| compound | case | functional | ZPE correction to E_ads before reaction [eV] | difference in zero-point vibrational energy between the product and the separated reactants [eV] |
|---|---|---|---|---|
| Si(100)-(2×1) slab fully H-capped at the dimers, one H per dimer atom | etch step (*Si)2(*SiH)SiH + HBr(g) → (*Si)(*SiH)SiHBr + *SiH (HBr breaking the Si-Si back bond), surface unit cell of 1.18 nm² | r2SCAN+rVV10 | 0.02 | 0.07 |